First-principles data

hexagonal MoTe2(0001)/Pb3O4(110) interface
functional: r²SCAN+rVV10
interfacial work of separation: 0.314 J m-2
shortest nearest-neighbor distance across the interface: 3.57 Å
dipole-induced potential shift at the interface: 0.0738 eV

R3m GeTe(11-20) on P3221 SiO2(01-11)
functional: r²SCAN+rVV10
interfacial work of separation: 0.127 J m-2
shortest nearest-neighbor distance across the interface: 1.85 Å
dipole-induced potential shift at the interface: -0.303 eV

Cr(110)–BaF2(110) interface
functional: r²SCAN+rVV10
remark: this method failed a lab check: a work of adhesion's change between two substrates
interfacial work of separation: 0.600 J m-2
adhesion work (no more than twice the surface energy of the metal): 0.597 J m-2
Young–Dupré contact angle: 144 °

Se(10-10)/rhombohedral MoS2(0001) interface
functional: r²SCAN+rVV10
interfacial work of separation: 0.269 J m-2
shortest nearest-neighbor distance across the interface: 3.21 Å
dipole-induced potential shift at the interface: -0.144 eV

Fddd RuGa2(001) on F-43m InP(111)A, fit 2
functional: r²SCAN+rVV10
interfacial work of separation: 1.96 J m-2
shortest nearest-neighbor distance across the interface: 2.25 Å
dipole-induced potential shift at the interface: -0.538 eV

NdPt2(111)/WC(10-10) interface
functional: r²SCAN+rVV10
interfacial work of separation: 3.57 J m-2
shortest nearest-neighbor distance across the interface: 2.04 Å
contact potential difference: -1.86 eV

Ag(111) on Li3PO4(010) (lithiophosphate structure)
functional: r²SCAN+rVV10
remark: this method failed a lab check: a work of adhesion's change between two substrates
interfacial work of separation: 0.530 J m-2
adhesion work (no more than twice the surface energy of the metal): 0.527 J m-2
Young–Dupré contact angle: 125 °

Tm(0001)/Ta(111) interface
functional: r²SCAN+rVV10
interfacial work of separation: 3.50 J m-2
shortest nearest-neighbor distance across the interface: 2.84 Å
contact potential difference: -0.482 eV

F-43m CuBr(100) on P-3m1 SrMg2Bi2(0001)
functional: r²SCAN+rVV10
interfacial work of separation: 0.738 J m-2
shortest nearest-neighbor distance across the interface: 2.57 Å
dipole-induced potential shift at the interface: 0.911 eV

P4/mbm Ta3B2(100) on P63/mmc Ti2AlN(0001), fit 2
functional: r²SCAN+rVV10
interfacial work of separation: 4.92 J m-2
shortest nearest-neighbor distance across the interface: 2.11 Å
contact potential difference: -0.298 eV

SrMg(100)/PtCoO2(01-12) interface, lattice match 2
functional: r²SCAN+rVV10
interfacial work of separation: 2.47 J m-2
shortest nearest-neighbor distance across the interface: 1.96 Å
contact potential difference: -1.72 eV

LaYO3(100)/PbBrF(001) interface
functional: r²SCAN+rVV10
interfacial work of separation: 0.563 J m-2
shortest nearest-neighbor distance across the interface: 2.21 Å
dipole-induced potential shift at the interface: -1.53 eV